| Compound | Symmetry | System | Method | Remark | Result |
|---|---|---|---|---|---|
| Cs2PdS2 | Cmc21, no. 36 | (100) slab, 5.5 Å slab | HSE12+SOC | - | IP 2.11 eV |
| Zr2Ti2Fe2As3 | Amm2 | - | r2SCAN meta-GGA | - | bulk modulus B 173 GPa |
| Mg2ZrIr3 | Cmmm, no. 65 | (010) slab, 13.4 Å slab | r2SCAN meta-GGA | - | average distance from each atom to its closest neighbor 2.670 angstrom; film thickness t from the outermost nuclear positions 11.68 angstrom; smallest interatomic separation 2.607 angstrom |
| HgTl | Pm-3m, no. 221 | (110) slab, 10.6 Å slab | LDA (VWN) | doubtful | average DOS within approximately ±0.2 eV of the Fermi level 0.508 states/eV per atom |
| Ta2Re2W3 | Cm | - | r2SCAN meta-GGA | - | average nearest-neighbor distance around W (CN = 8) 2.749 angstrom; average nearest-neighbor distance around Re (CN = 8) 2.746 angstrom |
| Hf3V2S10 | C2/m | sheet, 1 layer | DFT-LDA | - | theoretical E_g 0.00 eV |
| Zr5Co2Ga | I4/mcm, no. 140 | Sn atom occupying a Ga lattice site, site fraction 1/4 | vdW-DF-C09 | doubtful: it includes the strain energy of another functional's geometry | energy of substitution -0.05 eV |
| UPdSb2 | P4/nmm, no. 129 | neutral Pd monovacancy, 32 atoms/cell | rVV10 | - | spin polarisation in the vicinity of the Fermi level -1.13 %; net spin magnetic moment per cell 0.201 μB; maximum atom-resolved spin moment 1.879 μB |